First-principles data

## Al diffusion along the Σ17 (530)[001] symmetric tilt grain boundary in bcc Mo
RPBE results
remark: the same calculation in r2SCAN missed its lab check
E_seg relative to the most stable bulk Mo site (negative = bound): -0.13 eV